Calculated properties

compound & case & method & remark & r$_{min}$(Ru–Ir) measured from the solute [angstrom] & atoms-in-molecules (AIM) charge of the Ru solute atom [e] & Hirshfeld magnetic moment on the Ru solute atom [μB] & volume of the Voronoi polyhedron around the Ru solute [Å³] \\
\hline
Ru at the Ir(111)‖3C-SiC(111) coincidence interface, SiC being Si-terminated & most stable site, solute coverage 1 atom per 0.77 nm², 4:3 coincidence cell, 30° rotation, SiC strained 1.9% and 1.9% & DFT-r2SCAN & an idealized interface, with no sites tried inside the SiC & 2.68 & 0.40 & 0.00 & 14.0 \\